Within r2SCAN+D3(BJ), BeCdZn4S2TeSe3 (space group P1) (remark: doubtful: it includes the strain energy of another functional's geometry) is found to have a ΔE_mix vs. C2 Be2Zn4S2TeSe3 and C2 Cd2Zn4S2TeSe3 of -8.600 meV/atom.